Task: estimate the r2SCAN result for Al6Ni2AuPt3Zr4Hf2 (Cm).
Answer: enthalpy of formation -0.91 eV per atom

Task: estimate the PBEsol result for InCaAs (P4/nmm).
Answer: compression modulus 40 GPa

Task: estimate the HSE06 result for the (110) facet of SnAuAg (F-43m) (13.6-Å-thick slab).
Answer: calculated band gap E_g 0.00 eV

Q: What does PBEsol+DMFT give for a neutral Bi antisite on the Mn site in BiMn2Te (P-6m2) (cell size N_atoms = 32)?
A: The max. long-lived d moment (PM state) is 3.521 μ_B and the max. instantaneous d moment is 3.656 μ_B.

Task: estimate the LDA result for Pb on the Mg site in Zn3AuMg2 (R-3m) (doped with 12.5% lead) (remark: doubtful).
Answer: average DOS within approximately ±0.4 eV of the Fermi level 0.286 states/eV per atom

Task: estimate the r2SCAN result for Sr4FePtO8 (Cmmm).
Answer: average volume per atom 13.7 Å³ per atom

Q: What does r2SCAN give for Cr2LaP2 (I4/mmm)?
A: The calculated band gap E_g is 0.00 eV.

Task: estimate the SevenNet-l3i5 (machine-learned potential) result for MoYN3 (Pmc21).
Answer: enthalpy of formation -0.87 eV per atom

Task: estimate the HSE06 result for the (100) surface of CaZn3Ga (I4mm) (6.3 Å film).
Answer: calculated band gap E_g 0.00 eV

Task: estimate the HSE06 result for Zr on the Ca site in Y2MgCa (P4mm) (substitution level 1/8).
Answer: substitution energy E_sub 0.92 eV

Q: What does PBEsol give for a neutral N monovacancy (next to 1 Ta and 5 Zr) in TaZr3N2 (Cmcm) (cell size N_atoms = 24)?
A: The average DOS within approximately ±0.4 eV of the Fermi level is 0.533 states/eV per atom.

Task: estimate the r2SCAN result for a neutral Pd vacancy (site 3 of 3) in Ca4RhPd3 (P4/mmm) (32-atom cell, from the pure elements).
Answer: defect formation energy 0.96 eV

Q: What does r2SCAN+rVV10 give for a neutral K monovacancy (5-fold site) in ThK4O4 (C2/m) (27 atoms per supercell, pure elements as reference)?
A: The defect formation energy is 3.15 eV.

Q: What does r2SCAN+rVV10 give for Ag2Ca4CN (Amm2) (remark: doubtful: it includes the strain energy of another functional's geometry)?
A: The energy of mixing ΔE_mix (reference states: Ca2AgN and Ca2AgC, both in space group Cmcm) is 3.099 meV atom⁻¹.

Task: estimate the mBEEF result for Al on the Sn site in SnAuPd2Sb (P3m1) (substitution level 1/6).
Answer: average DOS within approximately ±0.4 eV of the Fermi level 0.366 states/eV per atom

Q: What does r2SCAN+D3(BJ) give for Nb2TeSeS2 (Pm)?
A: The calculated band gap E_g is 0.00 eV.

Task: estimate the rVV10 result for Ge3Cl8 (P21/c).
Answer: enthalpy of formation -0.93 eV per atom

Task: estimate the optB88-vdW result for a neutral Ag vacancy (site 4 of 5) in Mg3Ag12Al (P4/mmm) (32-atom cell).
Answer: average DOS within approximately ±0.4 eV of the Fermi level 0.294 states/eV per atom

Task: estimate the MS-B86bl result for the (001) surface of Nb6Mn5Ru (Immm) (6.5 Å film) (remark: doubtful: it includes the strain energy of another functional's geometry).
Answer: surface energy σ 2.75 J m-2

Q: What does r2SCAN+D3(BJ) give for a neutral H monovacancy in SrH2S2 (P-3m1) (cell size N_atoms = 45)?
A: The net spin magnetic moment per cell is 1 μ_B.

Task: estimate the r2SCAN result for Ti on the Ta site in RuTaK2O6 (Fm-3m) (substitution level 1/4) (remark: not the ground state).
Answer: average nearest-neighbor distance at the 6-coordinate dopant site 1.990 angstrom

Task: estimate the GAM result for Ge on the Ga site (14-fold site) in Ga4PtRu3 (R-3m) (substitution level 1/16) (remark: doubtful: it includes the strain energy of another functional's geometry).
Answer: substitution energy E_sub 0.07 eV

Q: What does optB88-vdW give for a neutral Si-on-Ge antisite (next to 2 Ge and 2 Sn) in Sn5Ge5Si2 (Cm) (36-atom cell)?
A: The average DOS within approximately ±0.4 eV of the Fermi level is 0.081 states/eV per atom.

Q: What does PBEsol give for Pt3CoFe2 (P2/m)?
A: The average DOS within approximately ±0.2 eV of the Fermi level is 0.848 states/eV per atom, the spin polarization ratio near the Fermi energy is -53.24 %, the Voigt–Reuss–Hill shear modulus is 109.8 GPa, the Hill-averaged Young's modulus is 285.1 GPa, the highest spin magnetic moment among all atomic sites is 2.941 μ_B and the Poisson's ratio from the Hill-averaged bulk and shear moduli is 0.298.